r2SCAN gives Zr2Ta2C3N in I4/mmm a B0 of 281 GPa.
r2SCAN gives CsZr12Bi8N8 in R-3m, rhombohedral a B0 of 43 GPa.
r²SCAN+U+rVV10 predicts that Ni2VRe2AsO14 in P-31c, trigonal has a B0 of 68 GPa.
r2SCAN gives SnMo2F8 in P-1, triclinic a B0 of 16 GPa.
r2SCAN predicts that NbNi6Al in P63/mmc, hexagonal has a B0 of 220 GPa.
r2SCAN gives Mo11TcGe12Si12 in Amm2 a B0 of 197 GPa.
r2SCAN predicts that KBa7In4Nb4O24 in P-43m, cubic has a B0 of 154 GPa.
r²SCAN+rVV10 predicts that Li2Mg3Al2Te2Se5 in P-3m1, trigonal has a B0 of 38 GPa.
r²SCAN+rVV10 gives Cs2TlBr5 in Pnma, orthorhombic a B0 of 13 GPa.
r2SCAN gives Nb2Se in C2/m, monoclinic a B0 of 104 GPa.
PBEsol predicts that Ag2HgSnTe4 in P-42m has a B0 of 45 GPa.
r2SCAN predicts that RbZn3GaS5 in C2/c, monoclinic has a B0 of 48 GPa.